{"formula": "a-InGaZnO (In:Ga:Zn = 1:4:1)", "case": "O vacancy (charge +1; the missing O was bonded to 1 In, 1 Ga and 1 Zn; nearest metals Ga at 1.7 Å, In at 2.0 Å, Zn at 2.5 Å, Ga at 3.2 Å and Ga at 3.5 Å)", "xc": "LAK on r2SCAN geometries", "remark": "not checked against measurements; a learned potential made the glass; this form is never the stable one in HSE06", "standard deviation σ of the entire In, Ga and H hyperfine pattern in ESR [mT]": 188.8, "root-mean-square width of the entire electron spin resonance spectrum arising from indium, gallium and hydrogen hyperfine interactions (neglecting the nucleus that broadens it most) [mT]": 30.5, "participation ratio P of the spin distribution (~170-atom cell, whole cell = 1)": 0.049}
{"formula": "a-InGaZnO (In:Ga:Zn = 5:1:3)", "case": "In atom (bonded to 5 O; to 6 O without the defect; 2.56 Å from the defect) at an O vacancy holding two H (charge +2; as one H on metal and a hydroxyl; the missing O was bonded to 3 In and 1 Zn; nearest metals In at 2.1 Å, In at 2.1 Å, In at 2.6 Å, Zn at 2.7 Å and In at 3.6 Å)", "xc": "r²SCAN", "remark": "not checked against measurements; a learned potential made the glass; includes a lasting rearrangement of the glass; without the cell's charged background, about 0.2 eV higher per unit of positive charge; with the core hole its sign may differ", "In 1s binding energy shift without final-state effects, relative to the In average in the defect-free film [eV]": 0.04, "initial-state In 1s core-level binding energy shift relative to the same atom in the defect-free structure [eV]": 0.44}
{"formula": "monoanion [CoF3(OH)(H2O)2]⁻ in water solution", "case": "octahedral, S = 0", "xc": "ωB97M-V/SMD//B3LYP-D4 with no outer waters", "remark": "a species may have a lower form", "HOMO energy level (E_HOMO) [eV]": -9.900, "LUMO energy level (E_LUMO, potentially a diffuse state) [eV]": 0.677, "gas-to-solution transfer energy (continuum solvent model) [kJ mol⁻¹]": -365.6, "electric dipole moment with respect to the center of mass [D]": 9.21}
{"formula": "gas-phase reaction HfCp(NH2)3 → HfCp(NH2)2 + NH2", "xc": "ωB97M(2)//PBE0-D3(BJ)", "remark": "not checked against measurements", "bond-breaking enthalpy at 298 K [kJ mol⁻¹]": 429.6}
{"formula": "oxygen vacancy near the a-SiO2/β-Ga2O3(-201) interface", "case": "1.0 Å into the β-Ga2O3 from interface 1, total charge 0, reaction: the O vacancy + H2 → 2 H on its cations", "xc": "r²SCAN", "remark": "one path at one site in one model; more than one step, with one saddle converged; a lower spin state wasn't relaxed; only H's modes are counted, with one too many at the saddle; not checked against measurements", "zero-point energy contribution to the forward reaction barrier for hydrogen (¹H) [eV]": -0.003, "ZPE(TS) − ZPE(initial state), D isotope [eV]": -0.002, "zero-point contribution to the barrier of the back reaction with hydrogen [eV]": -0.058, "ZPE(transition state) − ZPE(final state) for deuterium [eV]": -0.041, "reaction ZPE change, products minus reactants, with ¹H [eV]": 0.055, "ZPE(final state) − ZPE(initial state), D isotope [eV]": 0.039}
{"formula": "Si(110) covered with hydrogen except at the reacting site", "case": "band of the Si-H stretch of SiH bonded to three Si (2 modes per cell) at the reacting site after the step Cl* + H* → HCl(g) (at two bonded surface atoms (Si-Cl and Ge-H)), 1.3 nm² surface cell", "xc": "r2SCAN+rVV10", "remark": "the product may have lower forms", "intensity-weighted centroid of the harmonic frequencies [cm^-1]": 2141, "anharmonic frequency (Morse estimate) [cm^-1]": 2061, "harmonic frequency ω of the deuterated analog (D for H) [cm^-1]": 1540}
{"formula": "surface reaction HF(ads) → F(ads) + H(ads) on Ni/Si-terminated NiSi(111)", "xc": "r2SCAN+rVV10//rev-vdW-DF2", "remark": "the same calculation in rev-vdW-DF2 missed its lab check", "activation energy (Ea) relative to the adsorbed reactant state [eV]": 0.13, "saddle-point energy with respect to the gaseous reactant [eV]": -0.13}
{"formula": "am-Al2O3 with a surface OH concentration of 7.2 per nm²", "case": "Hf atom (bonded to 4 Br, and to 3 O of the surface) of intact adsorbed HfBr4, coverage 0.90 × 10¹⁴ cm⁻²", "xc": "r2SCAN on r2SCAN+rVV10 geometries", "remark": "one small patch, and a learned potential made the glass; the surface is metastable, as it has a lower form; a bond of the surface opens", "initial-state Bader charge of Hf (no core hole) [e]": 2.42, "Bader charge of Hf with the core hole (hole charge included) [e]": 2.35, "increase in the adsorbate's Bader electron population with the core hole (an overestimate of the charge transfer)": 0.31}
{"formula": "gas-phase dissociative electron attachment e⁻ + Rh(EtCp)(C2H4)2 → Rh(C2H4)2 + EtCp⁻", "xc": "r2SCAN-D4//ωB97X-D3(BJ)", "remark": "not checked against measurements", "thermochemical threshold Eth(0 K) [eV]": 1.86}
{"formula": "P in place of one Mo atom in the top plane of the Mo(111) surface", "xc": "RPBE on rescaled rev-vdW-DF2 geometries", "remark": "the same calculation in rev-vdW-DF2 missed its lab check on pure metals", "substitutional incorporation energy (P source: gaseous PH3 minus 3/2 H2, Mo sink: crystalline Mo) [eV]": -1.97, "segregation energy E_seg with respect to the same type of site at a depth of 5.2 Å (negative if this site is favoured) [eV]": -2.51}
{"formula": "α-gallium mononitride", "case": "molybdenum on the gallium site (Mo_Ga), +3 charge state, 1 × 10²⁰ defects per cm³, excluding scattering by free carriers, isotropic average", "xc": "HSE06 (partly with r2SCAN force constants) + T-matrix and Boltzmann transport", "remark": "the same calculation in r2SCAN missed its lab check on dopants that give free carriers; the defect's scattering is probably a little low; from a small supercell, whose images affect the defect strongly", "200 K lattice thermal conductivity [W/m·K]": 192, "400 K lattice thermal conductivity [W/m·K]": 93.1, "600 K lattice thermal conductivity [W/m·K]": 64.1}
{"formula": "a-Si3N4 surface bearing 4.3 NH2 groups and 4.3 NH groups per nm²", "case": "dicarbonyl(methylcyclopentadienyl)(nitrosyl)molybdenum adsorbed, 10 Pa gas pressure, 1.16 nm² cell", "xc": "transition-state theory on rev-vdW-DF2//r2SCAN+rVV10", "remark": "not checked against measurements; one patch of a glass that a learned potential made; the slab has a lower form", "log10 θ_mol,eq (fractional, non-reactive) at 250 °C": -7.6}
{"formula": "amorphous In-Ga-Zn oxide (In:Ga:Zn = 1:1:4)", "case": "O atom (bonded to 1 In, 1 Ga and 2 Zn at 1.87 to 2.23 Å), defect-free, quenched sample 3", "xc": "HSE06 on r2SCAN geometries", "remark": "such values missed their lab check; a learned potential made the glass", "¹⁷O C_Q [MHz]": 2.76}
{"formula": "unpassivated, adsorbate-free Ge(001) surface, 2×1", "case": "reaction SiH4(g) → SiH3* + H* (dissociative adsorption; SiH3 goes to the P atom and H to the Ge atom) at the two atoms of one dimer (bare Ge and bare P), 2.56 nm² supercell", "xc": "r2SCAN+rVV10", "Si-P bond length of the newly formed bond in the product [Å]": 2.25, "H-Ge bond length of the newly formed bond in the product [Å]": 1.55}
{"formula": "O-deficient site (V_O) with added Cl close to the a-Al2O3/a-InGa3Zn2O8 interface", "case": "depth in a-InGa3Zn2O8 = 0.3 Å, relative to interface 1", "xc": "HISS", "remark": "one site in one model; shallow levels aren't counted", "most stable charge state over the full EF range of the a-InGa3Zn2O8 bandgap [e]": 1}
{"formula": "reaction YCl2(NCO)(g) + e⁻ → YCl(NCO)(g) + Cl⁻(g)", "xc": "PBE0-D3(BJ)//ωB97X-D3(BJ)", "remark": "not checked against measurements", "thermochemical threshold Eth(0 K) [eV]": 1.71}
{"formula": "reaction Ru(C6H6)(chd)* → Ru(cyclo[CH2CHCHCHCHCH])(C6H6)* + H* on Ru(0001) precovered with 1.3 chd per nm²", "case": "1.59 nm² cell, chd: 1,3-cyclohexadiene", "xc": "RPBE//rev-vdW-DF2", "remark": "the search may have missed a lower arrangement of the layer", "difference in gas-referenced transition-state energy between the covered and clean surfaces (covered − clean) [eV]": 0.30}
{"formula": "Ti(NH3)F(ads) → Ti(NH3)(ads) + F(ads) on TiN(100) with mixed N/Ti termination", "xc": "rev-vdW-DF2", "remark": "this method missed its lab check; the top lies below the separated reactants or products", "activation energy (Ea) relative to the adsorbed reactant state [eV]": 0.79}
{"formula": "polar o-HfO2 with 6.25% of the cations replaced by La and 1.56% of the O sites left vacant as compensation", "case": "(111) layer strained biaxially by -2%, random alloy modelled by a single Hf30La2O63 SQS, no domain walls, long axis as 1 and polarization direction as 3, fluorite taken as the nonpolar reference", "xc": "r²SCAN", "remark": "not checked against measurements", "e33 [C m⁻²]": -1.40, "e31 [C m⁻²]": -1.41, "e32 [C m⁻²]": -1.55, "e15 [C m⁻²]": -0.23, "e24 [C m⁻²]": 0.62}
{"formula": "amorphous SiO2 film surface with an areal OH density of 4.1/nm²", "case": "full inhibitor layer of dichlorodimethylsilane (bound by SiMe2Cl2 + H* → SiC2H6Cl* + HCl), 1.45 nm² slab cell, inhibitor loading 2.8 molecules/nm²", "xc": "r2SCAN+rVV10", "remark": "one patch of a glass that a learned potential made; the slab has a lower form; this layer may not form", "top of the occupied states of the slab on the absolute (vacuum) energy scale [eV]": -7.09, "slab CBM position on the absolute (vacuum) energy scale [eV]": -1.19}
{"formula": "amorphous ternary oxide containing indium and zinc in a mole ratio of 1 to 2", "case": "metal atom (of those within 4 Å) whose 1s level changes most at interstitial H (charge +1)", "xc": "r2SCAN ΔSCF", "remark": "not checked against measurements; a learned potential made the glass; some sites aren't minima in HSE06; some sites include a lasting rearrangement of the glass", "1σ width of the Zn 2p core-level shift (CLS) distribution for the 4 sites where that species is Zn [eV]": 0.27}
{"formula": "beta-Ga2O3", "sg": "C2/m", "case": "Cr on Ga's site, on the 4i site with 6 O neighbours at a mean 2.00 Å", "xc": "DD-RSH-CAM", "remark": "the carriers may be the host's own; a charge may not be stable; this method missed its lab check", "highest thermodynamically stable charge state [e]": 3}
{"formula": "Al0.75Sc0.25N:Ca (layered hexagonal, planarity enforced, Ca = 18.8% of cations, compensating V_N = 6.25% of N sites)", "case": "fully relaxed Al27Sc12Ca9N45 supercell, one special quasi-random structure", "xc": "HSE06 on r2SCAN+rVV10 geometries", "remark": "not checked against measurements", "ΔE relative to wurtzite [meV per formula unit]": 26.2}
{"formula": "Si(OH)3-NHSi(OH)3 + H3PO4 reaction in water (Si–N bond breaking, silicon nitride cluster model)", "case": "explicit solvation by 3 further H2O, 1 mol dm⁻³ etchant, by an associative mechanism", "xc": "ωB97M-V/C-PCM//B3LYP-D4", "remark": "this method missed its lab check; ωB97M-V's Si-N barriers are far below those from measured etch rates", "free energy of activation ΔG_act (25 °C, max. rise from reactants or any prior minimum) [kJ mol⁻¹]": 35.1, "log10 of the per-bond transition state theory rate in s⁻¹ at 25 °C in 1 M etchant": 6.6}
{"formula": "bare W(110)", "case": "tetrakis(tert-butoxo)hafnium adsorbed on a full inhibitor layer of pyridine (bound by pyridine → C5H4N* + ½ H2; 4.7 per nm²), less one molecule per cell,, 1.48 nm² cell", "xc": "optB88-vdW//r2SCAN+rVV10", "remark": "not checked against measurements", "energy change on adsorption of the intact molecule (negative if bound) [eV]": -1.37}
{"formula": "a free-standing (111) film of 5 cation layers cut from polar orthorhombic (Pca21) Hf0.5Zr0.5O2", "case": "polar axis c, Hf and Zr in alternate planes, with 2 × (OH⁻ added on the positive face and H⁺ added on the negative face) per 45 Å² cell", "xc": "r2SCAN on r2SCAN+rVV10 geometries", "remark": "not checked against measurements", "parent bulk phase energy with the monoclinic (P21/c) bulk set to zero [meV per cation]": 54.6}
{"formula": "bare Cu(111)", "case": "reaction Ru(EtCp)(NC4H4) → Ru(EtCp)* + NC4H4* (Ru(EtCp)(NC4H4) = (ethylcyclopentadienyl)(pyrrolyl)ruthenium), 0.88 nm² cell", "xc": "r2SCAN+rVV10", "remark": "this method missed its lab check on barriers", "transition-state energy relative to the separated reactants [eV]": -0.27}
{"formula": "bixbyite In2O3", "sg": "Ia-3", "case": "N on O's site, neutral, 1 unpaired electron", "xc": "HSE", "distance between N and its 4th closest In neighbour [Å]": 2.47, "spring constant along the line from nitrogen to the 4th closest indium atom [eV/Å²]": -0.2}
{"formula": "reaction SF4(g) + e⁻ → SF3(g) + F⁻(g)", "xc": "PBE0-D3(BJ)//ωB97X-D3(BJ)", "remark": "not checked against measurements", "thermochemical threshold Eth(0 K) [eV]": 0.66}
{"formula": "a-InGaZnO (In:Ga:Zn = 1:2:1)", "case": "O atom (bonded to 2 In and 2 Ga; to 2 In and 1 Ga without the defect; 1.76 Å from the defect) at interstitial H (charge -1; as a hydroxyl; nearest metals In at 2.5 Å, In at 2.6 Å, In at 2.6 Å, Ga at 2.9 Å and In at 3.0 Å)", "xc": "r²SCAN", "remark": "not checked against measurements; a learned potential made the glass; it may ionize in a larger cell; metals trap two of the electrons, and in HSE06 such forms are almost never as stable as charge +1; includes a lasting rearrangement of the glass; without the cell's charged background, about 0.2 eV higher per unit of positive charge; with the core hole its sign may differ", "O 1s binding energy shift without final-state effects, relative to the O average in the defect-free film [eV]": -0.08, "initial-state O 1s core-level binding energy shift relative to the same atom in the defect-free structure [eV]": 0.25}
{"formula": "the gas-phase ligand exchange MoF6 + Si2H6 → MoHF5 + SiH3SiH2F", "xc": "CCSD(T)//ωB97X-D3(BJ)", "remark": "not checked against measurements", "ΔH_rxn at 298 K [kJ mol⁻¹]": -7.5}
{"formula": "a bilayer of α-In2Se3 (fourfold side up) on α-In2Se3 (fourfold side down) sliding from AbBcA BaCcB to AbBcA CbAaC stacking", "case": "under a vertical pressure of 1 GPa, sites lettered from the bottom, anions in capitals", "xc": "r2SCAN+rVV10", "remark": "this method missed its lab check; a layer's own planes slip at some shifts, so it may keep its form only by symmetry", "Frenkel–Kontorova soliton width for a shear wall [nm]": 2.83}